Compound	Space group	Case	Functional	Remark	Result
Lu₂Ni₂Al	Immm, #71	-	TASK	not checked against measurements	resistivity–mean free path product for transport along a, constant-λ approximation 9.35 ×10⁻¹⁶ Ω m²; ρλ along the b axis at constant λ 29.3 ×10⁻¹⁶ Ω m²; resistivity–mean free path product for transport along c, constant-λ approximation 13.1 ×10⁻¹⁶ Ω m²; direction-averaged ρ₀λ product (constant mean free path approximation) 13.8 ×10⁻¹⁶ Ω m²
amorphous indium gallium zinc oxide with an atomic ratio of In:Ga:Zn = 1:4:1	-	O atom (bonded to 3 Ga; 2.72 Å from the defect) at interstitial H (charge -1; as H on metal; nearest metals Ga at 1.6 Å, Ga at 1.8 Å, Zn at 2.8 Å, Ga at 3.1 Å and In at 3.2 Å)	r²SCAN	not checked against measurements; a learned potential made the glass; usually not the lowest form at this charge; without the cell's charged background, about 0.2 eV higher per unit of positive charge; with the core hole its sign may differ	initial-state O 1s core-level binding energy shift relative to the O average in the defect-free film -0.29 eV; initial-state oxygen 1s core-electron binding energy minus that of the same atom without the defect 0.11 eV
monoclinic ZrO2	P21/c	F on O's site next to Sr on Zr's site, charge 0, spin 1/2, on the O site with 3 Zr at a mean 2.09 Å, about C1 symmetry, nucleus: Zr with 7 O at 2.05 to 2.25 Å, 3.12 Å from the atom with the most spin	HSE06	this charge is never the stable one	quadrupolar coupling constant of ⁹¹Zr -22.7 MHz; asymmetry parameter of the electric-field-gradient (EFG) tensor 0.37; N↑ − N↓ in the atom's Voronoi cell -0.004 electrons; PAW-sphere s spin population of the atom -0.001 electrons; d-projected spin magnetization within the atom's PAW sphere -0.003 electrons
gaseous SnCl2(NHMe2)	-	name: dichloro(dimethylamine)tin	binary-encounter-Bethe (BEB) theory on G0W0 levels//ωB97X-D3(BJ)	not checked against measurements	electron kinetic energy at the ionisation cross-section peak (E_peak) 66 eV
amorphous oxide of Ga and Zn in the atomic ratio 1:1	-	O atom (bonded to 1 Ga and 3 Zn; 3.08 Å from the defect) at interstitial H (charge -1; as a hydroxyl; nearest metals Ga at 2.3 Å, Zn at 2.4 Å, Zn at 2.6 Å, Zn at 2.7 Å and Zn at 2.9 Å)	r²SCAN	such values missed their lab check; a learned potential made the glass; metals trap two of the electrons; the sign means little, as η is near 1	¹⁷O NMR quadrupolar coupling parameter C_Q -1.69 MHz; EFG tensor asymmetry 0.97
beta-Si3N4	P63/m	O on N's site next to interstitial O, on the N site with 3 Si neighbours at a mean 1.74 Å, net spin 1 μB at charge -2 and 0 μB at charge -3	DD-r2SCAN	one charge is never the lowest (negative U); one vibration describes it poorly; such barriers missed their lab check, and real ones can be far lower	classical electron trapping barrier from configuration-coordinate potential energy curves, defect charge -2 before capture 0.08 eV; activation barrier for capture of an electron at charge -2, Marcus model 0.02 eV; hole capture barrier from Marcus theory (initial charge state -3) 1.49 eV
Si	Fd3̄m, #227	As_Si at a 60-degree perfect dislocation, Burgers vector 1/2⟨110⟩, line along ⟨110⟩, glide plane (111), core structure: glide set, with a 5/7 ring and its core atoms paired along the line, one defect per 15.4 Å of line	r²SCAN	this method missed its lab check; the clean dislocation would itself be charged	defect–dislocation binding energy for q = +1, positive for attraction 0.29 eV
amorphous SiO₂ surface model (OH coverage = 4.1 nm⁻²)	-	band of the rock of CH3 bonded to Si (mixed with the motion of the slab's own bonds; the 3rd highest in wavenumber of 3 such; one mode per cell) at the reacting site after the step O-H* + SiMe3Cl → O-SiMe3* + HCl, slab model with a cell area of 1.5 nm²	PBEsol	such values missed their lab check in r2SCAN+rVV10; one small patch, and a learned potential made the glass; the product may have lower forms; less sure, as it couples to atoms that were held	harmonic wavenumber 625 1/cm
zinc-blende ZnS	F-43m	Na on Zn's site next to a vacancy of Zn, charge -1, atom: Na with 5 S at 2.61 to 2.89 Å and 2 Zn at 2.97 Å, part of the defect	HSE06 ΔSCF on r2SCAN geometries	such values missed their lab check, which had only other elements	Na 1s binding energy minus that of sodium substituting for zinc in charge state -1 0.88 eV
isolated Zr adatom at a close-packed step edge of Ir(100)	-	-	RPBE	-	step attachment energy at the ascending step edge, relative to the terrace (negative if bound to the step) -0.363 eV
gaseous ZnMe(nPr)	-	name: methyl(propyl)zinc	G0W0@ωB97X-D3(BJ)//ωB97X-D3(BJ)	not checked against measurements	ionisation energy of occupied level 2, counted from the highest, degenerate levels grouped 11.0 eV; ionisation energy of occupied level 3, counted from the highest, degenerate levels grouped 11.9 eV; ionisation energy of occupied level 4, counted from the highest, degenerate levels grouped 11.9 eV; ionisation energy of occupied level 5, counted from the highest, degenerate levels grouped 12.8 eV; ionisation energy of occupied level 6, counted from the highest, degenerate levels grouped 13.4 eV; ionisation energy of occupied level 7, counted from the highest, degenerate levels grouped 13.7 eV
complex of one oxygen vacancy and 2 fluorine atoms near the interface of Si₄O₅N₂ on Si(001)	-	distance from interface 1 into the amorphous Si₄O₅N₂: 1.5 Å	r²SCAN	one site in one model; not checked against measurements	reaction energy ΔE for passivation with a reservoir of F₂ molecules (Fermi level in the middle of the silicon band gap, negative when exothermic) -8.65 eV; passivation reaction energy (negative if exothermic) from 2 HF, releasing H2 (Fermi level at mid-gap of Si) -3.01 eV
ZB GaAs	-	(B_{Ga} + As_{Ga}) complex, charge +1, Cs symmetry, local vibrational mode: the 2nd highest of 3	r²SCAN	-	harmonic wavenumber 497 1/cm; harmonic wavenumber for a supercell of 64 lattice sites with single-k-point sampling 488 1/cm; harmonic local-mode frequency with boron-10 substituted for the defect's boron-11 atom 519 1/cm
InGaZnO₄	P2/m, #10	Nᵢ, Ga and Zn ordered in rows, charge 0, spin 1/2, about Cs symmetry, nucleus: O with 1 Zn at 1.99 Å and 3 In at 2.13 to 2.18 Å, 3.84 Å from the atom with the most spin, mean of 2 alike	DD-PBE0 on HSE06 geometries	-	¹⁷O isotropic hyperfine coupling constant -4.08 MHz; ¹⁷O dipolar hyperfine coupling T (A∥ = a_iso + 2T) -1.38 MHz; CQ(¹⁷O) 0.99 MHz; N↑ − N↓ in the atom's Voronoi cell 0.007 electrons
Ru at the Σ11 (332)[11̄0] symmetric tilt grain boundary in fcc Cu	-	solute in place of Cu, solute density per area 0.83 nm⁻²	LAK + Landauer transport	the same calculation in r2SCAN missed its lab check on pure metals' clean boundaries; may not be converged	impurity-induced excess boundary resistance (resistance × area) 0.105 fΩ m²; resistance-area product 0.292 fΩ m²; average probability of electron reflection 24.6 %; area-normalized Landauer conductance 0.8445 ×10¹⁵ S/m²
amorphous indium gallium zinc oxide with an atomic ratio of In:Ga:Zn = 2:3:1	-	In atom (with a share of the trapped electrons; neighbours O at 2.18, 2.18 and 2.45 Å; nearest metal Zn at 2.77 Å; 3.02 Å from the defect) at interstitial H (charge -1; as a hydroxyl; nearest metals Zn at 2.3 Å, Ga at 2.5 Å, In at 2.7 Å, In at 3.0 Å and Ga at 3.1 Å)	r²SCAN	not checked against measurements; a learned potential made the glass; it may ionize in a larger cell; metals trap two of the electrons, and in HSE06 such forms are almost never as stable as charge +1; includes a lasting rearrangement of the glass; without the cell's charged background, about 0.2 eV higher per unit of positive charge; with the core hole its sign may differ	initial-state In 1s core-level binding energy shift relative to the In average in the defect-free film -0.12 eV; initial-state indium 1s core-electron binding energy minus that of the same atom without the defect -0.47 eV